Simulation summary

Compound	Space group	Method	Result
HfZr3Pb2As2	P3m1	SevenNet-0 (machine-learned potential)	elastic constant C44 52.66 GPa; Poisson's ratio (Hill average) 0.384
In3AlP2Sb2	Pm	PET-MAD-S 1.6 (machine-learned potential)	volume 28.7 Å³/atom